Calculated properties

compound, symmetry, case, functional, remark, result
monoclinic HfO₂(1̄11) fluorinated to 18.3 F atoms/nm², -, "surface Hf atom (bonded to 4 F and 4 O; 2.3 Å below the adsorbate-free surface's top heavy atom; one of 4 alike) beside intact adsorbed NMe3, θ = 0.76 nm⁻²", PBEsol ΔSCF on r2SCAN+rVV10 geometries, "its lab check passed, but had no case like this; the surface is metastable, as it has a lower form; a bond of the surface opens; less sure for a transition metal in a compound", hafnium 4f7/2 core-electron binding energy shift (ΔCEBE) from the same level in the substrate 0.94 eV
wurtzite zinc oxide, P6₃mc, "Ga on the Zn site neighboring Ag on the Zn site, charge 0, atom: O with 1 Ga at 1.82 Å, 2 Zn at 1.96 to 1.97 Å and 1 Ag at 2.37 Å, 1.8 Å from the defect", HSE06 ΔSCF on r2SCAN geometries, such values missed their lab check, ΔBE(O 1s) vs. defect-free bulk 0.11 eV
bare (1̄11) surface of monoclinic ZrO₂, -, "C atom (in C4H10N; bonded to 2 H, N and C; one of 2 alike) of reacted Ta(NtBu)(NEt2)3 (split into C12H29N3Ta (on O and Zr) and C4H10N (on Zr)), θ = 0.56 nm⁻²", r2SCAN on r2SCAN+rVV10 geometries, other products may be lower, "net Bader charge of the carbon atom in the ground state 0.44 e; final-state Bader charge of C, including the core-hole charge -0.72 e; extra electrons in the adsorbate's Bader volumes with the core hole relative to the ground state (overestimate of charge transfer) 0.20; spread of initial-state C 1s binding-energy shifts over like sites (maximum minus minimum) 0.06 eV"
cubic tungsten, Im3̄m, "solute Al on the (110) surface, surface: vicinal (5 4 1̄) (no reconstruction), step-edge direction: [11̄1], terrace width: 11.6 Å, coverage: 1 Al per 8.2 Å of step, reference: Al substituted for top-layer W at mid-terrace", RPBE on rescaled PBEsol geometries, not checked against measurements, "relative energy of the solute on a step-edge W lattice site -0.17 eV; E_site (solute replacing top-layer W at the step foot) 0.82 eV; site energy of the solute adsorbed at the step, with a bulk reservoir for the extra tungsten atom -0.06 eV; E_site (solute adatom on the terrace, μ_W = E_bulk per atom) 0.72 eV"
O dangling bond (backed by one Si) near the interface of SiO2 on the polar faces of 4H-SiC, -, "3.3 Å into the amorphous SiO2 from interface 1, the Si face, (0001), of 4H-SiC against SiO2, total charge +1, reaction: among the atoms of O-H + H on an anion, a step that breaks Si-C, O-H and O-H and forms C-H and O-H", r2SCAN + transition-state theory with a kT/h prefactor, "one path at one site in one model; a more direct path may be much lower; an end point may not be fully relaxed; more than one step, with one saddle converged; the same calculation in HSE06 missed its lab check", "log10 kf (kf in s⁻¹, ZPE-corrected) at 125 °C -1.6; log10 kf (kf in s⁻¹, ZPE-corrected) at 400 °C 4.6"
the aqueous cleavage of the Si-N bond of Si(NHSiH3)2(NH2)-NHSiH3 (a cluster model of silicon nitride) by HO2⁻ (keeping its O-O bond), -, "3 further explicit waters, etchant at 1 mol/L, associative path", LC-ωPBE-D3(BJ)/SMD//B3LYP-D4, this method missed its lab check; ωB97M-V's Si-N barriers are far below those from measured etch rates, Gibbs free energy barrier at 25 °C (largest rise from the reactants or any preceding minimum) 57.7 kJ/mol; log10(k_Eyring/s⁻¹) per bond at 25 °C with 1 mol/L etchant 2.7
dissociation of adsorbed SiCl₄ into SiCl₃* and Cl* on the Ni/Si-terminated (111) surface of NiSi at a Cp precoverage of 1.9 nm⁻², -, A = 1.54 nm², harmonic transition-state theory on RPBE//rev-vdW-DF2, "the saddle is mainly another motion than the bond's breaking; may be too fast, as any rise to the separated fragments isn't counted", "log10(reaction probability per collision from the gas) at 300 °C, site blocking by the layer ignored -12.9"
non-crystalline In-Zn oxide of metal composition In:Zn = 1:2, -, "O atom (neighbours Zn at 1.99 Å (which has 5 O), Zn at 2.05 Å (4 O), In at 2.06 Å (4 O), Zn at 2.07 Å (5 O); 2.98 Å from the defect) at an O vacancy holding one H (charge +1; as H on metal; the missing O was bonded to 2 In and 2 Zn; nearest metals Zn at 1.9 Å, In at 2.3 Å, Zn at 2.6 Å, In at 2.7 Å and Zn at 3.1 Å)", r2SCAN ΔSCF, "not checked against measurements; a learned potential made the glass; without the cell's charged background, about 0.2 eV higher per unit of positive charge", O 1s binding energy relative to the average for oxygen in the defect-free film 0.16 eV